Simulation summary

With DFT-r2SCAN, we obtain for the (011) face of nickel tin telluride NiSnTe in Pmn2$_{1}$ (top layer a half-occupied layer of Te, then Te and 2 Ni and, on the other side, top layer a half-occupied layer of Te, then Sn) a mean surface energy γ of 0.70 J m⁻² and a half the trace of the mean surface stress tensor (tensile positive) of 1.1 N/m.
Calculations on a Cu$_{2}$InAlSe$_{3}$S(100) slab in P1 (top layer Cu, then Se, from the bulk band edges) with DFT-r2SCAN yield an EA of 4.45 eV.
Calculations on the aluminum self-interstitial in indium aluminum phosphide InAl$_{3}$P$_{4}$ in P$\bar{4}$3m (at the defect's most favorable μ limit) with r2SCAN with HSE06 band edges (remark: further charges may be stable) yield a defect formation energy at mid-gap of 3.29 eV.
Calculations on the (001) face of Ca-Y-Cu compound CaY$_{2}$Cu$_{3}$ in P4/mmm (top layer Cu, then Y) with DFT-r2SCAN yield a WF of 4.25 eV.